Calculations on Zr3Ac2O9 (P-1) with DFT-r2SCAN yield a static dielectric constant of 33.

Calculations on cubic cesium antimonide (Fm-3m) with DD-r2SCANH with spin-orbit coupling yield a DD-r2SCANH minimum direct gap minus fundamental gap of 0.14 eV.

Calculations on Rb2PdH6 (Fm-3m) with DFT-r2SCAN yield a net magnetic moment μ of 0.0 μB/atom.

With DFT-r2SCAN, we obtain for MnZrNaH6 (F-43m) an E_form of -0.3 eV per atom.